Simulation summary

Y4InGe3 in Pmm2, No. 25
functional: DFT-r2SCAN
mean Bader charge (Y): 1.54 e
mean Bader charge (In): -1.35 e
mean Bader charge (Ge): -1.61 e

K2HfTeSe2 in Cmcm, No. 63
functional: r2SCAN+rVV10 shifted to the HSE06 gap
refractive index at long wavelengths: 2.34
electronic permittivity: 5.45
refractive index at 589 nm: 2.68
birefringence at long wavelengths: 0.222
birefringence at 589 nm: 0.580
onset of direct absorption at 1 per μm: 2.21 eV

MgPd5As in P4/mmm, No. 123
functional: DFT-r2SCAN
states at the Fermi level per eV per atom of its element (Pd 4d): 0.16
states at the Fermi level per eV per atom of its element (As 4s): 0.052
states at the Fermi level per eV per atom of its element (As 4p): 0.35

SrCu2P4 in Fddd
functional: DFT-r2SCAN
interband ε2 (3 eV): 13
interband ε2 (5 eV): 8.8

Ti2Pt3Ga in P2/m, No. 10
functional: DFT-r2SCAN
electrons per atom (filled shells, Ti 3d): 2.8
band centre from the Fermi level (filled shells, Ti 3d): -2.24 eV
electrons per atom (filled shells, Pt 5d): 8.9
band centre from the Fermi level (filled shells, Pt 5d): -4.13 eV
electrons per atom (filled shells, Ga 4s): 1.1
band centre from the Fermi level (filled shells, Ga 4s): -7.93 eV

K2LaSbTe4 in P2/m, No. 10
functional: DFT-HSE06
theoretical least direct gap: 1.88 eV
theoretical band gap with spin-orbit coupling: 1.55 eV
theoretical least direct gap with spin-orbit coupling: 1.67 eV

HoCl2F in Immm, No. 71
functional: r2SCAN+rVV10
mean electron effective mass: 0.76 electron masses

Ba2Ag4Zn3Al in P-4m2, No. 115
functional: DFT-r2SCAN
reflectance (450 nm): 71 %
reflectance (550 nm): 74 %
reflectance (633 nm): 70 %
reflectance (650 nm): 69 %